Computed values

1. rock-salt barium selenide [Fm-3m]: DFT-HSE06 (remark: of the electrons alone, at long wavelengths) refraction index 2.16, optical birefringence 0.000; vs experimental value: refractive index 2.268 (cubic, at 589 nm, 298 K)
2. B1 sodium bromide: DFT-PBE (remark: of the electrons alone, at long wavelengths) refraction index 1.68, optical birefringence 0.000; vs experimental value: refractive index 1.615 (n_infinity, electronic long-wavelength limit)